First-principles data

LaLu2NbO7 (space group Cmcm) by DFT-PBEsol => reciprocal of the direction-averaged inverse hole effective mass 1.782 mₑ
nickel(II) aluminate (NiAl2O4) (space group No. 227), Ge atom occupying an Al lattice site, on 1 of 16 sublattice sites by optB88-vdW (remark: doubtful: it includes the strain energy of another functional's geometry) => ΔE_sub 5.12 eV
Zr3PdAu2Zn3 (space group P-62m) by HISS => density of electronic states g(E) within roughly 0.2 eV on either side of the Fermi level 0.416 states/eV per atom
rubidium hexachlorotechnetate (Rb2TcCl6) (space group No. 225), S atom occupying a Cl lattice site, on 1 of 24 sublattice sites by vdW-DF2 => density of electronic states g(E) within roughly 0.4 eV on either side of the Fermi level 0.791 states/eV per atom
TlScNa2Cl6 (space group No. 146), neutral Cl self-interstitial, 40-atom supercell, referenced to the pure elements by mBEEF (remark: doubtful: it includes the strain energy of another functional's geometry) => E_f 0.89 eV
Th2Ge (space group No. 140), (101)-oriented surface, 9.3 Å thick by DFT (r2SCAN) => specific surface energy 1.34 J m⁻²
AuKRbSb (space group No. 38), Ni atom occupying an Au lattice site, on 1 of 8 sublattice sites by DFT-PBEsol => total spin magnetic moment of the cell 1 μ_B, largest local magnetic moment (spin contribution) 0.611 μ_B
MgTi4N5 (space group Immm) by BEEF-vdW (remark: doubtful: it includes the strain energy of another functional's geometry) => enthalpy of formation -1.52 eV per atom
ZnCd4STe4 (space group No. 8), As atom occupying a Te lattice site (site 2 of 4), on 1 of 12 sublattice sites by hybrid DFT (HSE06) => calculated largest spacing between adjacent energy levels near the Fermi level 1.256 eV, calculated HOMO-LUMO gap 0.000 eV
Be2HgZnTe4 (space group P3m1), (11-20) surface, 6.3 Å film by hybrid DFT (HSE06) => calculated lowest direct band-gap energy E_dir 2.465 eV
HgMg2CdS3Se (space group No. 38) by DFT (r2SCAN) => average nearest-neighbor distance around Mg (CN = 4) 2.480 Å
TlKMg2Cs2Te4 (space group No. 8) by EV93 => electron effective mass m* 0.46 mₑ
Sn2NiMg (space group No. 65), Co atom occupying a Ni lattice site, on 1 of 9 sublattice sites by DFT (r2SCAN) => density of electronic states g(E) within roughly 0.4 eV on either side of the Fermi level 0.353 states/eV per atom
Al2In3AsSb4 (space group No. 119), (100)-oriented surface, 4.5 Å thick by hybrid DFT (HSE06) => specific surface energy 0.40 J m⁻²
BiTi2 (space group No. 139), (100)-oriented surface, 4.1 Å thick by DFT-PBEsol (remark: doubtful: the cells may differ in a second way, such as a distortion that only some of them made, so their differences needn't come from the stated change) => specific surface energy 1.41 J m⁻²
AuPt2Hf (space group No. 123), (110)-oriented surface, 12.2 Å thick by DFT (r2SCAN) => calculated VBM–CBM gap 0.00 eV